First-principles data

Formula & Symmetry & Case & Functional & Result \\
\hline
C15 HfW$_{2}$ & - & ε_[111] = +1%, uniaxial & DFT-PBEsol & resistivity times mean free path, ρλ (along c) 14.88 10⁻¹⁶ Ω m²; energy relative to the unstrained cell 1.528 meV/atom; uniaxial stress, positive in tension 2.760 GPa \\
TiPdSi & P4/nmm & - & DFT-PBEsol & resistivity times mean free path, ρλ (along c) 22.00 10⁻¹⁶ Ω m² \\
CuAl$_{2}$ & P4/mmm & - & DFT-r2SCAN & resistivity times mean free path, ρλ (along c) 8.138 10⁻¹⁶ Ω m² \\
AgCu$_{2}$Al & P$\bar{6}$m2 & with the lattice vectors of AgCu$_{2}$Sn & DFT-PBEsol & resistivity times mean free path, ρλ (along c) 10.15 10⁻¹⁶ Ω m² \\